With B3LYP-D4/C-PCM, we obtain for the aqueous cleavage of the Si-Si bond of Si(SiH3)(OH)2-SiH3 (a cluster model of silicon) by water (6 further explicit waters, in pure water, associative path) (remark: this method missed its lab check) a free-energy increase ΔG at 25 °C between the two states identified by ωB97M-V as setting the barrier of 89.3 kJ/mol.
Calculations on the aqueous cleavage of the Ga-N bond of GaCl2(H2O)-NHGa(OH)2(H2O) (a cluster model of GaN) by H2O2 (keeping its O-O bond) (3 further explicit waters, etchant at 1 mol/L, a path on which the metal first binds the new group) with B3LYP-D4/C-PCM (remark: this method missed its lab check; the metal has fewer neighbors than in many solids, so may react far more easily than its film; the metal may hold too few waters; ωB97M-V's barriers on metals are below measured ones; forms with a further bridge, which can be much lower, were left out) yield a free-energy increase ΔG at 25 °C between the two states identified by ωB97M-V as setting the barrier of 72.1 kJ/mol.
With B3LYP-D4/C-PCM, we obtain for the aqueous cleavage of the Ge-Ge bond of Ge(OH)2F-GeH3 (a cluster model of germanium) by HF (3 further explicit waters, etchant at 1 mol/L, associative path) (remark: this method missed its lab check; ωB97M-V's barriers for Ge and SiGe are far above those from measured etch rates) a free-energy increase ΔG at 25 °C between the two states identified by ωB97M-V as setting the barrier of 194.1 kJ/mol.
With B3LYP-D4/C-PCM, we obtain for the aqueous cleavage of the Si-H bond of Si-H at a corner of a ten-atom cage cut from silicon and capped with H, as on a (111) face (a cluster model of silicon) by HF with H3O⁺ (3 additional explicit water molecules, 1 M preassociated etchant, direct pathway without adduct formation) (remark: this method missed its lab check) a free-energy increase ΔG at 25 °C between the two states identified by ωB97M-V as setting the barrier of 160.8 kJ/mol.
Calculations on cleavage of Si(NH2)3-SiH3 at its Si-Si bond by the HF2⁻ anion in water, as a cluster model for silicon-rich nitride (3 additional explicit water molecules, 1 M etchant, associative mechanism) with B3LYP-D4/C-PCM (remark: this method missed its lab check; probably overstates the barrier, as another protonated group would leave first; a lower path may exist) yield a free-energy increase ΔG at 25 °C between the two states identified by ωB97M-V as setting the barrier of 70.2 kJ/mol.
Calculations on the aqueous cleavage of the Ge-Ge bond of Ge(GeH3)(OH)F-GeH3 (a cluster model of germanium) by HF2⁻ (3 further explicit waters, etchant at 1 mol/L, associative path) with B3LYP-D4/C-PCM (remark: this method missed its lab check; ωB97M-V's barriers for Ge and SiGe are far above those from measured etch rates) yield a free-energy increase ΔG at 25 °C between the two states identified by ωB97M-V as setting the barrier of 138.9 kJ/mol.
With B3LYP-D4/C-PCM, we obtain for the aqueous SiF3-H + H2O reaction (Si–H cleavage assisted by NH3) (3 additional explicit water molecules, 1 M etchant, associative mechanism) (remark: this method missed its lab check) a free-energy increase ΔG at 25 °C between the two states identified by ωB97M-V as setting the barrier of 95.7 kJ/mol.
Calculations on the reaction of HBr with Zn(OH)(H2O)2–SeH (model compound for ZnSe) that cleaves the Zn–Se linkage in aqueous solution (3 more waters included explicitly, 1 mol dm⁻³ etchant with its components already associated, metal first takes up the new ligand) with B3LYP-D4/C-PCM (remark: this method missed its lab check; the metal has fewer neighbors than in many solids, so may react far more easily than its film; the metal may hold too few waters; ωB97M-V's barriers on metals are below measured ones) yield a free-energy increase ΔG at 25 °C between the two states identified by ωB97M-V as setting the barrier of 62.6 kJ/mol.